First-principles data

Within HSE06, O_i near the a-Al2O3/a-In3GaZn2O8 interface (2.5 Å into the amorphous In3GaZn2O8 from interface 2, bonded to 1 Ga + 2 In + 1 Zn at charge +1, bonded to 3 In + 1 Zn at charge -2) (remark: one site in one model; a metastable level; the glass itself may hold the carrier; not converged with the cell's size; this method missed its lab check; includes rebonding) is found to have an optical (vertical) transition level ε_opt(-2→-1) with respect to the valence band maximum of amorphous In3GaZn2O8 of 0.10 eV, an E_relax after vertical transition (-2 → -1) of 1.23 eV and a ΔQ (-1/-2) of 16.4 amu^½ Å.